Simulation summary

When Hf-site La in HfO2 (Pca21, No. 29) (charge +1, spin 1, about C1 symmetry, nucleus: O with 1 O at 2.08 Å, 2 Hf at 2.10 to 2.11 Å and 1 La at 2.31 Å, 5.23 Å from the atom with the most spin) is calculated with r2SCAN on HSE06 geometries (remark: a lower, rearranged state exists; the defect's images may have set the spin's place; the electron may be partly the host's own; in a test radical the isotropic part was over 25% off the all-electron value), the ¹⁷O isotropic hyperfine coupling constant is -40.2 MHz and the electron–nuclear dipolar coupling constant T for ¹⁷O (A∥ = A_iso + 2T) is -40.8 MHz. When Al-site Ga next to H in an interstitial position in theta-Al2O3 (charge 0, spin 1/2, on the Al site with 4 O at a mean 1.77 Å, about C1 symmetry, nucleus: O with 2 Al at 1.75 to 1.82 Å and 1 Ga at 1.83 Å, 2.52 Å from the atom with the most spin) is calculated with r2SCAN on HSE06 geometries (remark: this charge is never the stable one; in a test radical the isotropic part was over 25% off the all-electron value), the ¹⁷O isotropic hyperfine coupling constant is -43.2 MHz and the electron–nuclear dipolar coupling constant T for ¹⁷O (A∥ = A_iso + 2T) is -8.42 MHz. We ran HSE06 hybrid DFT on Os on Zr's site in monoclinic ZrO2 (P21/c) (charge +3, spin 1/2, about C1 symmetry, nucleus: O with 1 Os at 1.84 Å and 2 Zr at 2.33 to 2.34 Å, 1.84 Å from the atom with the most spin) and found that its ¹⁷O isotropic hyperfine coupling constant is -8.09 MHz, its electron–nuclear dipolar coupling constant T for ¹⁷O (A∥ = A_iso + 2T) is -18.7 MHz, its electric quadrupole interaction constant eQV_zz/h of O-17 is -6.05 MHz, its quadrupolar asymmetry parameter η_Q is 0.47, its ∫(ρ↑ − ρ↓) dV over the atom's Voronoi cell is 0.104 electrons and its s-orbital spin population in the atom's PAW sphere is 0.002 electrons. When Hf-site Ga next to Zr-site Y in HfO4Zr (Pc, No. 7) (polar orthorhombic phase, Hf and Zr in alternate (001) planes, charge -1, spin 1/2, about C1 symmetry, nucleus: O with 2 Hf at 2.03 to 2.23 Å and 1 Zr at 2.18 Å, 2.51 Å from the atom with the most spin) is calculated with PBEsol on HSE06 geometries (remark: this charge is never the stable one), the ¹⁷O isotropic hyperfine coupling constant is -14.3 MHz, the electron–nuclear dipolar coupling constant T for ¹⁷O (A∥ = A_iso + 2T) is -25.1 MHz and the ∫(ρ↑ − ρ↓) dV over the atom's Voronoi cell is 0.160 electrons.